Calculated properties

Cd4HgSe2Te3 [Cm], As substituting for Te (site 2 of 3), 1 in 9; PBEsol (remark: doubtful); net magnetic moment of the simulation cell (spin only): 0.283 μ_B; maximum spin magnetic moment on a single atom: 0.037 μ_B